Q: What does ωB97X-D3(BJ) give for the BCl<sub>2</sub>OH + H<sub>2</sub>O → BCl(OH)<sub>2</sub> + HCl protolysis transition state in the gas phase (singlet PES)?
A: The breaking B–Cl bond length is 2.31 Å, the breaking-bond B-Cl MBO is 0.56, the breaking H–O bond length is 1.15 Å, the breaking-bond H-O MBO is 0.52, the bond-forming B···O distance is 1.50 Å and the B–O Mayer bond order (forming bond) is 0.95.

Task: estimate the ωB97X-D3(BJ) result for the transition state of the gas-phase addition Mo((CH3)3CN)2Cl2 + BCl3 → Mo(BCl2NC(CH3)3)((CH3)3CN)Cl3 (singlet path).
Answer: breaking B–Cl bond length 2.32 Å, breaking-bond B-Cl MBO 0.43, bond-forming Mo···Cl distance 2.55 Å, Mo–Cl Mayer bond order (forming bond) 0.89, bond-forming B···N distance 1.50 Å and B–N Mayer bond order (forming bond) 0.99

Q: What does ωB97X-D3(BJ) give for the reactant complex of the gas-phase ligand exchange RhCl3 + BBr3 → RhBrCl2 + BBr2Cl (singlet)?
A: The B–Cl distance (bond formed in the reaction) is 3.63 Å and the B-Cl MBO (bond formed on reaction) is 0.00.